DFT results

At the r2SCAN with hybrid band edges level, an a-Si0.9Ti0.1O1.22N0.52/4H-SiC gate stack (remark: a learned potential made the glass; this method failed a lab check: barrier for electrons) shows a ΔE_c (insulator relative to the semiconductor) of 1.868 eV.